ilmenite MgO₃Sn was studied in r2SCANh, where its calculated band-gap energy equals 4.5 eV. When MgO3Sn (phase not stated) is measured, the optical gap is 3.38 eV (film, direct allowed, spray-deposited from 1:1 Mg:Sn solution, annealed at 500 C, Tauc plot). tetragonal Au-Pb compound AuPb₃ in I4̄2m was studied in r2SCAN+rVV10, where its calculated band-gap energy equals 0.0 eV. In experiments on it, the band gap is 0 eV (tetragonal, a metal, no gap). α-Mg2V2O7 in P21/c was studied in r2SCAN+U, where its calculated band-gap energy equals 3.6 eV. Within r2SCAN+U+rVV10, ilmenite-type CuO₃V in R3̄ is found to have a calculated band-gap energy of 1.0 eV.